Calculated properties

* NaSnP (space group R-3m), (10-11) surface: r²SCAN+rVV10 surface energy 0.30 J/m2
* SnPd (space group #194), (10-10) facet: DFT (r2SCAN) surface energy 0.98 J/m2
* Ga<sub>5</sub>Hg<sub>4</sub>KS<sub>12</sub> (space group #1), (010) facet: DFT (r2SCAN) surface energy 0.30 J/m2
* Ir2Zn2B (space group Immm), (100) surface: r²SCAN+rVV10 surface energy 1.46 J/m2
* MoWBiKO<sub>8</sub> (space group #82), (112) facet: r²SCAN+rVV10 surface energy 0.47 J/m2
* Al<sub>2</sub>Ni<sub>10</sub>Y<sub>5</sub> (space group #8), (40-1) facet, no spin: DFT (r2SCAN) surface energy 1.56 J/m2
* Ti3NbGaGe7 (space group C2), (13-1) surface: DFT (r2SCAN) surface energy 1.45 J/m2
* Rh<sub>2</sub>Ni<sub>9</sub>O<sub>12</sub> (space group #12), (11-2) facet: r²SCAN+U surface energy 1.68 J/m2
* Ni<sub>2</sub>La<sub>2</sub>Se (space group #166), (10-17) facet: DFT (r2SCAN) surface energy 0.98 J/m2
* MnCo2B (space group Pnma), (201) surface: DFT (r2SCAN) surface energy 2.65 J/m2
* AlLiB<sub>8</sub> (space group #31), (110) facet: DFT (r2SCAN) surface energy 2.06 J/m2
* ZnMn<sub>3</sub>B<sub>4</sub> (space group #47), (001) facet: DFT (PBEsol) surface energy 1.88 J/m2
* GaZn<sub>3</sub>Ir<sub>4</sub> (space group #229), (110) facet: DFT (r2SCAN) surface energy 2.02 J/m2
* OsSbP (space group #14), (001) facet: DFT (r2SCAN) surface energy 1.34 J/m2
* GaZn<sub>2</sub>Rh (space group #67), (010) facet: r²SCAN+rVV10 surface energy 1.59 J/m2
* MnGaO3 (space group C2/m), (100) surface: DFT (r2SCAN) surface energy 0.28 J/m2
* Mn<sub>4</sub>Cu<sub>3</sub>NaO<sub>12</sub> (space group #204), (100) facet: DFT (r2SCAN) surface energy 1.29 J/m2
* AlW<sub>3</sub>Hf<sub>2</sub> (space group #166), (11-20) facet: DFT (r2SCAN) surface energy 2.65 J/m2
* Fr (space group #229), (110) facet: r²SCAN+rVV10 surface energy 0.09 J/m2
* LiThCu4 (space group F-43m), (111) surface: DFT (r2SCAN) surface energy 1.28 J/m2
* AlCu<sub>2</sub>Ca<sub>2</sub> (space group #71), (211) facet: DFT (r2SCAN) surface energy 0.89 J/m2
* Ca<sub>4</sub>Al<sub>6</sub>O<sub>14</sub> (space group #42), (011) facet: DFT (r2SCAN) surface energy 1.40 J/m2
* Al<sub>7</sub>Ag<sub>5</sub>Ba (space group #44), (010) facet: DFT (r2SCAN) surface energy 0.95 J/m2
* Fe<sub>9</sub>LaSi<sub>4</sub> (space group #140), (103) facet: DFT (r2SCAN) surface energy 1.95 J/m2
* AlGaHfSi (space group #119), (112) facet: DFT (r2SCAN) surface energy 1.19 J/m2
* RbAgZrTeSe2 (space group Cmcm), (010) surface: r²SCAN+rVV10 surface energy 0.36 J/m2
* InBF<sub>4</sub> (space group #62), (101) facet: DFT (r2SCAN) (remark: perhaps lowered by a distortion) surface energy 0.08 J/m2
* Lu<sub>8</sub>O<sub>11</sub> (space group #9), (010) facet: DFT (PBEsol) surface energy 1.69 J/m2
* W<sub>4</sub>TaGeB<sub>2</sub> (space group #140), (112) facet: DFT (r2SCAN) surface energy 2.71 J/m2
* Cu<sub>11</sub>La<sub>12</sub>Sb<sub>16</sub> (space group #81), (112) facet: DFT (r2SCAN) surface energy 0.94 J/m2
* GaCo<sub>3</sub>FeTi<sub>2</sub>Ge (space group #156), (11-20) facet: DFT (r2SCAN) surface energy 2.07 J/m2
* Al4IrF15 (space group R-3c), (11-20) surface: DFT (r2SCAN) surface energy 1.13 J/m2